Calculated properties

- CaPd2Sb(110) surface (Pnma), 7.8 Å thin film: r2SCAN+SOC density of states within about 0.2 eV of the Fermi energy 0.550 states/eV per atom